First-principles data

CaRh3GaGe in P-6m2; hybrid DFT (HSE06); theoretical energy band gap: 0.00 eV
Au2MgSn in Pm, #6; DFT (PBEsol); bulk elastic modulus: 87 GPa
ordered In0.25Ga0.75Sb0.25As0.75 in Amm2, #38; SevenNet-l3i5 (machine-learned potential) (remark: without LO-TO splitting); maximum zone-center phonon frequency (no LO-TO splitting): 214 cm^-1
C2HfMo in R3m, #160; DFT (PBEsol); formation energy from the elements: -0.53 eV per atom